{"compound": "Rh2MgSc2", "space_group": "#71", "method": "DFT-r2SCAN", "electric field gradient V_zz at Sc [×10²¹ V/m²]": -1.97, "asymmetry parameter of the electric field gradient at Sc": 0.41, "abs(C_Q) for Sc [MHz]": 10.5, "highest zero-field quadrupole resonance frequency of the Sc nuclei [MHz]": 2.20, "electric field gradient V_zz at Mg [×10²¹ V/m²]": 2.93, "asymmetry parameter of the electric field gradient at Mg": 0.52}
{"compound": "MgV2P2O10H2", "space_group": "#2", "method": "r2SCAN+U", "electric field gradient V_zz at Mg [×10²¹ V/m²]": -0.77, "asymmetry parameter of the electric field gradient at Mg": 0.81, "abs(C_Q) for Mg [MHz]": 3.69, "highest zero-field quadrupole resonance frequency of the Mg nuclei [MHz]": 1.01, "electric field gradient V_zz at H [×10²¹ V/m²]": 3.76, "asymmetry parameter of the electric field gradient at H": 0.06}
{"compound": "VCaSrF6", "space_group": "#163", "method": "r2SCAN+U", "electric field gradient V_zz at Sr [×10²¹ V/m²]": -0.26, "asymmetry parameter of the electric field gradient at Sr": 0.00, "abs(C_Q) for Sr [MHz]": 1.90, "highest zero-field quadrupole resonance frequency of the Sr nuclei [MHz]": 0.317, "electric field gradient V_zz at Ca [×10²¹ V/m²]": 2.22, "asymmetry parameter of the electric field gradient at Ca": 0.00}
{"compound": "GdTlK2I6", "space_group": "#5", "method": "r2SCAN+rVV10", "electric field gradient V_zz at Tl [×10²¹ V/m²]": 3.57, "asymmetry parameter of the electric field gradient at Tl": 0.53, "electric field gradient V_zz at Gd [×10²¹ V/m²]": 0.94, "asymmetry parameter of the electric field gradient at Gd": 0.39, "abs(C_Q) for Gd [MHz]": 28.8, "highest zero-field quadrupole resonance frequency of the Gd nuclei [MHz]": 14.7}